r2SCAN predicts that Li4In2Al2Se3S5 in P1 (-0.5% biaxial strain in the (100) plane) (remark: doubtful) has a hole mass (harmonic mean over directions) of 0.682 m_e.
r2SCAN predicts that CrAl3 in I4/mmm (+1% uniaxial strain along [001]) (remark: not the ground state; doubtful) has a volume of 14.8 Å³ per atom.
rigid-ion Morse (force field) gives Mg2ZrTiO6 in R3 (-1.2% biaxial strain in the (11-20) plane) an energy relative to the unstrained cell of 3.508 meV/atom and a mean in-plane stress, positive in tension of -4.312 GPa.
r2SCAN+D3(BJ) gives Si3GeS8 in I-42m a mean electron mass of 0.58 electron masses.